DFT results

[PET-MAD-S 1.6 (machine-learned potential)] AgKTa2S6 (space group Cmmm): volume = 21.2 Å³/atom
[HSEsol] HfS₂, free-standing 2D crystal, on the lattice of TiS2: computed band gap = 0.98 eV
[PBE+D3] MgO₂Sn, free-standing 2D crystal, +1.5% uniaxial strain along a shortest lattice vector: computed band gap = 2.72 eV
[RPBE] Se₄SnZr, free-standing 2D crystal, +2% biaxial strain in its plane: computed band gap = 0.00 eV